formula  space group  case  theory  remark  result
Hf2TaNiSi4  Pm  -  r2SCAN+rVV10  -  theoretical E_gap 0.0 eV
MoWS2Se2  -  nanosheet, in-plane strain: +1.6%, biaxial  PBE+rVV10L  doubtful  ionisation energy 5.4 eV